- Br₂ILi (No. 166): PBE0-1/3+SOC calculated smallest direct gap 2.995 eV